DFT results

NiCo3Cr12Nb4Ta4 [C2/m]; r2SCAN meta-GGA (remark: doubtful); energy of mixing from TaNbCr3Co and TaNbCr3Ni in the P2/m structure -0.124 meV/atom